DFT results

[HSE06 ΔSCF on r²SCAN geometries] a-InGaZnO4, O atom (of a hydroxyl; neighbours In at 2.18 Å (which has 5 O), In at 2.23 Å (6 O), In at 2.52 Å (6 O); H at 0.970 Å; 0.97 Å from the defect) at interstitial H (charge +1; as a hydroxyl; nearest metals In at 2.6 Å, In at 2.6 Å, In at 2.8 Å, Ga at 3.3 Å and In at 3.3 Å) (remark: a learned potential made the glass; without the cell's charged background, about 0.2 eV higher per unit of positive charge): core-level O 1s binding-energy shift (relative to its element's mean in the defect-free film) = 1.88 eV